{"compound": "MgO", "system": "complex of a fluorine atom occupying an oxygen lattice site and a missing oxygen atom (F_O–v_O), most stable configuration on the diffusion path", "method": "DFT-PBEsol", "remark": "a rival form or path lies close; not checked against measurements", "lowest principal value of the elastic dipole tensor for q = +1, E_F = E_VBM (positive = expansive) [eV]": 4.5, "median eigenvalue of P_ij for q = +1 and E_F = E_v (positive = lattice expansion) [eV]": 4.7, "highest principal component of the elastic dipole tensor, P_max (charge state +1, Fermi level at the valence band maximum, positive for expansion of the host) [eV]": 5.1}
{"compound": "α-Al2O3", "space_group": "R-3c, rhombohedral", "system": "molybdenum interstitial (Mo_i), lowest-energy configuration for each charge state", "method": "DFT-r2SCAN", "remark": "not checked against measurements", "lowest eigenvalue of the elastic dipole tensor in charge state 0 (positive for lattice expansion) [eV]": 29.0, "P_2 (q = 0), elastic dipole tensor eigenvalue with P_1 ≤ P_2 ≤ P_3 (positive for expansion) [eV]": 29.9, "elastic dipole tensor, max. principal value (q = 0, > 0 for expansion) [eV]": 29.9}
{"compound": "β-Ga2O3", "space_group": "C2/m", "system": "interstitial K, in the lowest form on its migration path", "method": "DFT-r2SCAN", "remark": "a rival form or path lies close; not checked against measurements", "lowest principal value of the elastic dipole tensor for q = +1, E_F = E_VBM (positive = expansive) [eV]": 18.3, "median eigenvalue of P_ij for q = +1 and E_F = E_v (positive = lattice expansion) [eV]": 21.3, "highest principal component of the elastic dipole tensor, P_max (charge state +1, Fermi level at the valence band maximum, positive for expansion of the host) [eV]": 33.5}
{"compound": "4H-SiC", "system": "complex of a chlorine atom occupying a carbon lattice site and the fluorine interstitial (Cl_C–F_i), lowest-energy configuration for each charge state", "method": "DFT-r2SCAN", "remark": "not checked against measurements", "lowest principal value of the elastic dipole tensor for q = +2, E_F = E_VBM (positive = expansive) [eV]": 19.3, "median eigenvalue of P_ij for q = +2 and E_F = E_v (positive = lattice expansion) [eV]": 25.5, "highest principal component of the elastic dipole tensor, P_max (charge state +2, Fermi level at the valence band maximum, positive for expansion of the host) [eV]": 31.9}
{"compound": "α-quartz SiO2", "space_group": "P3_221, trigonal", "system": "complex of a fluorine atom occupying an oxygen lattice site and the fluorine interstitial (F_O–F_i), lowest-energy configuration for each charge state", "method": "DD-r2SCAN", "remark": "the pair may not be bound; not checked against measurements", "lowest principal value of the elastic dipole tensor for q = -2, E_F = E_VBM (positive = expansive) [eV]": 2.4, "median eigenvalue of P_ij for q = -2 and E_F = E_v (positive = lattice expansion) [eV]": 4.9, "highest principal component of the elastic dipole tensor, P_max (charge state -2, Fermi level at the valence band maximum, positive for expansion of the host) [eV]": 7.0}
{"compound": "monoclinic HfO2", "system": "complex of a sulfur atom occupying an oxygen lattice site and a missing oxygen atom (S_O–v_O), most stable configuration on the diffusion path", "method": "DFT-HSE06", "remark": "a rival form or path lies close; not checked against measurements", "lowest eigenvalue of the elastic dipole tensor in charge state 0 (positive for lattice expansion) [eV]": -5.1, "P_2 (q = 0), elastic dipole tensor eigenvalue with P_1 ≤ P_2 ≤ P_3 (positive for expansion) [eV]": 3.9, "elastic dipole tensor, max. principal value (q = 0, > 0 for expansion) [eV]": 20.7}
{"compound": "θ-TaN", "space_group": "P-6m2", "system": "Cr on Ta's site", "method": "RPBE", "remark": "not checked against measurements", "minimum principal component of the elastic dipole tensor (positive = expansive) [eV]": -13.1, "intermediate principal elastic dipole component (sign convention: positive = expansive) [eV]": -7.9, "maximum eigenvalue of the elastic dipole tensor P_ij (positive = expansive) [eV]": -7.9}
{"compound": "ZnGaInO4", "space_group": "P2/m, monoclinic", "system": "complex of a fluorine atom occupying an oxygen lattice site and the fluorine interstitial (F_O–F_i), no cation disorder, lowest-energy defect geometry at each charge", "method": "HSEsol", "remark": "the supercell may bias an open shell's anisotropy; not checked against measurements", "lowest principal value of the elastic dipole tensor for q = +2, E_F = E_VBM (positive = expansive) [eV]": 14.6, "median eigenvalue of P_ij for q = +2 and E_F = E_v (positive = lattice expansion) [eV]": 17.0, "highest principal component of the elastic dipole tensor, P_max (charge state +2, Fermi level at the valence band maximum, positive for expansion of the host) [eV]": 18.6}
{"compound": "InP", "system": "titanium atom occupying an indium lattice site (Ti_In), lowest-energy configuration for each charge state", "method": "DD-r2SCAN", "lowest eigenvalue of the elastic dipole tensor in charge state 0 (positive for lattice expansion) [eV]": -2.8, "P_2 (q = 0), elastic dipole tensor eigenvalue with P_1 ≤ P_2 ≤ P_3 (positive for expansion) [eV]": -2.8, "elastic dipole tensor, max. principal value (q = 0, > 0 for expansion) [eV]": -1.6}
{"compound": "AlN", "system": "complex of an oxygen atom occupying a nitrogen lattice site and the nitrogen self-interstitial (O_N–N_i), lowest-energy configuration for each charge state", "method": "DFT-r2SCAN", "remark": "not checked against measurements", "lowest eigenvalue of the elastic dipole tensor in charge state 0 (positive for lattice expansion) [eV]": 7.2, "P_2 (q = 0), elastic dipole tensor eigenvalue with P_1 ≤ P_2 ≤ P_3 (positive for expansion) [eV]": 11.7, "elastic dipole tensor, max. principal value (q = 0, > 0 for expansion) [eV]": 17.2}
{"compound": "c-In2O3", "system": "complex of an yttrium atom occupying an indium lattice site and a missing indium atom (Y_In–v_In), most stable configuration on the diffusion path", "method": "DFT-HSE06", "remark": "a rival form or path lies close; not checked against measurements", "lowest principal value of the elastic dipole tensor for q = -3, E_F = E_VBM (positive = expansive) [eV]": 12.1, "median eigenvalue of P_ij for q = -3 and E_F = E_v (positive = lattice expansion) [eV]": 14.8, "highest principal component of the elastic dipole tensor, P_max (charge state -3, Fermi level at the valence band maximum, positive for expansion of the host) [eV]": 19.3}
{"compound": "theta-Al2Cu", "space_group": "I4/mcm, tetragonal", "system": "yttrium atom occupying an aluminum lattice site (Y_Al)", "method": "DFT-PBEsol", "remark": "not checked against measurements", "minimum principal component of the elastic dipole tensor (positive = expansive) [eV]": 2.5, "intermediate principal elastic dipole component (sign convention: positive = expansive) [eV]": 8.3, "maximum eigenvalue of the elastic dipole tensor P_ij (positive = expansive) [eV]": 15.4}
{"compound": "monoclinic ZrO2", "space_group": "P2_1/c, monoclinic", "system": "nickel interstitial (Ni_i), most stable configuration on the diffusion path", "method": "DFT-HSE06", "remark": "not checked against measurements", "lowest eigenvalue of the elastic dipole tensor in charge state 0 (positive for lattice expansion) [eV]": 3.2, "P_2 (q = 0), elastic dipole tensor eigenvalue with P_1 ≤ P_2 ≤ P_3 (positive for expansion) [eV]": 4.7, "elastic dipole tensor, max. principal value (q = 0, > 0 for expansion) [eV]": 12.9}
{"compound": "ZrSiO4", "space_group": "I41/amd", "system": "interstitial H, in its lowest form at each charge", "method": "DFT-r2SCAN", "remark": "not checked against measurements", "lowest principal value of the elastic dipole tensor for q = -1, E_F = E_VBM (positive = expansive) [eV]": -2.7, "median eigenvalue of P_ij for q = -1 and E_F = E_v (positive = lattice expansion) [eV]": 4.2, "highest principal component of the elastic dipole tensor, P_max (charge state -1, Fermi level at the valence band maximum, positive for expansion of the host) [eV]": 13.5}
{"compound": "HfZrO4", "space_group": "Pc", "system": "interstitial F, an ordered alloy, in the lowest form on its migration path", "method": "DFT-r2SCAN", "remark": "a rival form or path lies close; not checked against measurements", "lowest principal value of the elastic dipole tensor for q = -1, E_F = E_VBM (positive = expansive) [eV]": 2.3, "median eigenvalue of P_ij for q = -1 and E_F = E_v (positive = lattice expansion) [eV]": 7.4, "highest principal component of the elastic dipole tensor, P_max (charge state -1, Fermi level at the valence band maximum, positive for expansion of the host) [eV]": 14.6}
{"compound": "ZnO", "system": "iron atom occupying a zinc lattice site (Fe_Zn), lowest-energy configuration for each charge state", "method": "DD-r2SCAN", "remark": "not checked against measurements", "lowest principal value of the elastic dipole tensor for q = +1, E_F = E_VBM (positive = expansive) [eV]": 1.3, "median eigenvalue of P_ij for q = +1 and E_F = E_v (positive = lattice expansion) [eV]": 2.6, "highest principal component of the elastic dipole tensor, P_max (charge state +1, Fermi level at the valence band maximum, positive for expansion of the host) [eV]": 2.6}
{"compound": "hafnon (HfSiO4)", "system": "oxygen divacancy (v_O–v_O), lowest-energy configuration for each charge state", "method": "DD-r2SCAN", "remark": "not checked against measurements", "lowest principal value of the elastic dipole tensor for q = +4, E_F = E_VBM (positive = expansive) [eV]": 0.9, "median eigenvalue of P_ij for q = +4 and E_F = E_v (positive = lattice expansion) [eV]": 6.4, "highest principal component of the elastic dipole tensor, P_max (charge state +4, Fermi level at the valence band maximum, positive for expansion of the host) [eV]": 15.9}
{"compound": "rhombohedral perovskite AlLaO3", "system": "complex of a missing lanthanum atom and the hydrogen interstitial (v_La–H_i), lowest-energy configuration for each charge state", "method": "DFT-r2SCAN", "remark": "rough, as the host's stress is far from linear; not checked against measurements", "lowest principal value of the elastic dipole tensor for q = -2, E_F = E_VBM (positive = expansive) [eV]": -5.6, "median eigenvalue of P_ij for q = -2 and E_F = E_v (positive = lattice expansion) [eV]": 2.1, "highest principal component of the elastic dipole tensor, P_max (charge state -2, Fermi level at the valence band maximum, positive for expansion of the host) [eV]": 5.6}
{"compound": "Si", "system": "nitrogen–vacancy pair (N_Si–v_Si), lowest-energy configuration for each charge state", "method": "DFT-r2SCAN", "remark": "the spin is unsure", "lowest principal value of the elastic dipole tensor for q = -1, E_F = E_VBM (positive = expansive) [eV]": -41.8, "median eigenvalue of P_ij for q = -1 and E_F = E_v (positive = lattice expansion) [eV]": -23.1, "highest principal component of the elastic dipole tensor, P_max (charge state -1, Fermi level at the valence band maximum, positive for expansion of the host) [eV]": -7.3}
{"compound": "α-Ti", "space_group": "P6_3/mmc, hexagonal", "system": "copper–vacancy pair (Cu_Ti–v_Ti), most stable configuration on the diffusion path", "method": "RPBE", "remark": "a rival form or path lies close; the same calculation in PBEsol missed its lab check", "minimum principal component of the elastic dipole tensor (positive = expansive) [eV]": -10.0, "intermediate principal elastic dipole component (sign convention: positive = expansive) [eV]": -8.5, "maximum eigenvalue of the elastic dipole tensor P_ij (positive = expansive) [eV]": -5.9}
{"compound": "Si2N2O", "space_group": "Cmc2_1, orthorhombic", "system": "complex of an oxygen-on-nitrogen antisite defect and a missing nitrogen atom (O_N–v_N), lowest-energy configuration for each charge state", "method": "DFT-HSE06", "remark": "the supercell may bias an open shell's anisotropy; not checked against measurements", "lowest principal value of the elastic dipole tensor for q = -1, E_F = E_VBM (positive = expansive) [eV]": -8.0, "median eigenvalue of P_ij for q = -1 and E_F = E_v (positive = lattice expansion) [eV]": 2.3, "highest principal component of the elastic dipole tensor, P_max (charge state -1, Fermi level at the valence band maximum, positive for expansion of the host) [eV]": 14.7}
{"compound": "cubic diamond (C)", "system": "NV center (N_C–v_C), lowest-energy configuration for each charge state", "method": "HSEsol", "lowest principal value of the elastic dipole tensor for q = -1, E_F = E_VBM (positive = expansive) [eV]": -4.8, "median eigenvalue of P_ij for q = -1 and E_F = E_v (positive = lattice expansion) [eV]": -4.8, "highest principal component of the elastic dipole tensor, P_max (charge state -1, Fermi level at the valence band maximum, positive for expansion of the host) [eV]": 8.1}
{"compound": "wurtzite GaN", "space_group": "P63mc", "system": "Pb on Ga's site, in its lowest form at each charge", "method": "DD-r2SCAN", "remark": "not checked against measurements", "lowest eigenvalue of the elastic dipole tensor in charge state 0 (positive for lattice expansion) [eV]": 16.6, "P_2 (q = 0), elastic dipole tensor eigenvalue with P_1 ≤ P_2 ≤ P_3 (positive for expansion) [eV]": 16.6, "elastic dipole tensor, max. principal value (q = 0, > 0 for expansion) [eV]": 17.8}
{"compound": "wurtzite BeO", "space_group": "P6_3mc, hexagonal", "system": "complex of a missing beryllium atom and the hydrogen interstitial (v_Be–H_i), lowest-energy configuration for each charge state", "method": "DFT-HSE06", "remark": "not checked against measurements", "lowest eigenvalue of the elastic dipole tensor in charge state 0 (positive for lattice expansion) [eV]": 2.2, "P_2 (q = 0), elastic dipole tensor eigenvalue with P_1 ≤ P_2 ≤ P_3 (positive for expansion) [eV]": 3.4, "elastic dipole tensor, max. principal value (q = 0, > 0 for expansion) [eV]": 5.6}